* Hg2TlKSb2 (P-3m1, #164): DFT (PBEsol) formation energy per atom -0.16 eV/atom
* Co2RhAl (P4/mmm): rev-vdW-DF2 (remark: doubtful: it includes the strain energy of another functional's geometry) formation energy per atom -0.27 eV/atom
* TaZrHfS6 (Cm, #8): DFT (r2SCAN) (remark: doubtful: it includes the strain energy of another functional's geometry) formation energy per atom -1.58 eV/atom
* Ga3AlPBi3 (Pmm2): WC (remark: doubtful: it includes the strain energy of another functional's geometry) formation energy per atom -0.02 eV/atom
* K2SiAsP (Ima2): AM05 (remark: doubtful: it includes the strain energy of another functional's geometry) formation energy per atom -0.46 eV/atom
* GaLa2Te (R-3m, #166): DFT (r2SCAN) formation energy per atom -1.19 eV/atom
* La2NBi (P4/nmm, #129): DFT (PBEsol) formation energy per atom -1.33 eV/atom
* Cu2Ag2Ir3 (I4mm, #107): optB88-vdW formation energy per atom 0.19 eV/atom
* CsRbH2 (P4/mmm): PBEsol+D3(BJ) formation energy per atom -0.40 eV/atom
* CdPb2Br6 (P-31m, #162): hybrid DFT (HSE06) (remark: doubtful: it includes the strain energy of another functional's geometry) formation energy per atom -1.04 eV/atom
* Ge2Te5 (C2/m, #12): WC (remark: doubtful: it relaxed to a cell whose proportions differ from the given one's by over 8%) formation energy per atom 0.00 eV/atom
* Bi2Hf5N3 (R-3m, #166): DFT (PBEsol) formation energy per atom -1.13 eV/atom
* TiNbCo3Al3 (Pmm2): DFT (r2SCAN) (remark: doubtful) formation energy per atom -0.25 eV/atom
* Hf3In2YC5N (P1, #1): PET-OMAD-S (machine-learned potential) formation energy per atom -0.21 eV/atom
* MgTi3Ni4 (R-3m): vdW-DF-C09 (remark: doubtful: it includes the strain energy of another functional's geometry) formation energy per atom -0.36 eV/atom
* Mg2SnCa2Se5 (I4mm, #107): r²SCAN-L (remark: doubtful: it includes the strain energy of another functional's geometry) formation energy per atom -1.45 eV/atom